r2SCAN meta-GGA predicts that the 193Ir Mössbauer resonance in NiIr4ZnGa2 (P4/mmm) has an isomeric shift of iridium referred to Ir metal of -1.03 mm/s.